{"compound": "Ag5 Ba2 Bi1 S6", "space_group": "No. 12", "system": "P_S (next to 1 Ag, 3 Ba and 2 Bi), substitution level 1/18", "method": "r2SCAN+SOC", "remark": "doubtful: it includes the strain energy of another functional's geometry", "substitutional energy [eV]": 2.08}
{"compound": "InAl2GaP3As", "space_group": "Pm", "method": "HSE06 hybrid DFT", "calculated density [g/cc]": 3.794, "average nearest-neighbor distance ⟨dNN⟩ [Å]": 2.396, "a [Å]": 6.529, "b lattice parameter [Å]": 3.966, "c [Å]": 6.870, "angle between the a and c axes of the conventional cell [°]": 90.03}